Crystal & Symmetry & System & Theory & Remark & Result & lab value \\
\hline
Zn$_{2}$Mg$_{2}$Se$_{3}$Te & C2 & fixed Cd$_{2}$Zn$_{2}$Se$_{3}$Te cell & HSE & - & computed band gap 2.56 eV & - \\
CuRuHf$_{2}$ & Fm$\bar{3}$m & - & PET-OMat-S (machine-learned potential) & without LO-TO splitting & top optical phonon 149 cm-1 & - \\
TiVB4 & Immm & - & PET-OMat-S (machine-learned potential) & without LO-TO splitting & top optical phonon 903 cm-1 & - \\
indium nitride (InN) & F$\bar{4}$3m & +1.6% biaxial strain parallel to (001) & mBJ & - & computed band gap 0.49 eV & unstrained InN (zincblende, F-43m): band gap = 0.61 eV (direct) \\
HgZn4S4Se & Imm2 & - & GGA-PBEsol & - & computed smallest direct gap 1.036 eV & - \\
AuIn2 & Fm-3m & +0.5% biaxial strain in the (110) plane & r²SCAN+SOC & - & density of states within about 0.2 eV of the Fermi level 0.328 states/eV per atom; mean Fermi velocity 11.49 10⁵ m/s; energy relative to the unstrained cell 0.100 meV/atom; mean in-plane stress, positive in tension 0.347 GPa & - \\
MgLaAgAu & R3m & - & PET-MAD-S 1.6 (machine-learned potential) & - & energy of formation -0.55 eV/atom & - \\
MoTa$_{3}$ & Fm$\bar{3}$m & - & SCAN+rVV10 & - & density of states within about 0.2 eV of the Fermi level 1.011 states/eV per atom; mean Fermi velocity 6.392 10⁵ m/s & - \\
iron monoaluminide (FeAl) & Imma & P = 6 GPa & GGA-PBEsol & doubtful: the cells may differ in a second way, such as a distortion that only some of them made, so their differences needn't come from the stated change & spin polarisation near the Fermi level -9.06 % & - \\
Ga$_{2}$AgLiTe$_{4}$ & I$\bar{4}$2m & - & GGA-PBEsol & - & elastic constant C13 30.62 GPa; elastic constant C33 53.42 GPa; elastic constant C44 16.84 GPa; Poisson's ratio (Hill average) 0.330; longitudinal speed of sound in a polycrystal 3.288 km/s; transverse speed of sound in a polycrystal 1.657 km/s & - \\
Ti2Mo & C2/m & - & HSE & - & density of states within about 0.2 eV of the Fermi level 1.023 states/eV per atom; mean Fermi velocity 3.357 10⁵ m/s & - \\
AuNa$_{4}$Cl$_{3}$ & Pm$\bar{3}$m & - & PET-MAD-S 1.6 (machine-learned potential) & - & bulk modulus 26 GPa & - \\
InTiY$_{2}$N & P4/mmm & fixed Y$_{2}$HfInN cell & GGA-PBEsol & - & resistivity times mean free path, ρλ (mean over directions) 19.45 10⁻¹⁶ Ω m²; resistivity times mean free path, ρλ (in the basal plane) 20.80 10⁻¹⁶ Ω m²; resistivity times mean free path, ρλ (along c) 17.22 10⁻¹⁶ Ω m² & - \\
Al$_{4}$V$_{2}$Hf & I4/mmm & - & PET-OMAD-S (machine-learned potential) & - & elastic constant C44 79.77 GPa; Poisson's ratio (Hill average) 0.228; longitudinal speed of sound in a polycrystal 6.238 km/s; transverse speed of sound in a polycrystal 3.702 km/s; elastic Debye temperature 490.5 K & - \\
Ba2TiFeO6 & Fm-3m & - & GGA-PBEsol & - & density of states within about 0.2 eV of the Fermi level 0.359 states/eV per atom; spin polarisation near the Fermi level -90.49 %; largest spin moment on one atom 1.601 μB & - \\
Ga$_{2}$Au$_{2}$Te$_{3}$Se & C2 & - & HSE & doubtful: the gap is so narrow that the bands may be inverted & mean electron mass 0.03 m_e & - \\